* CsCu3Se3(10-12) surface [#193]: r2SCAN+rVV10 work function 4.46 eV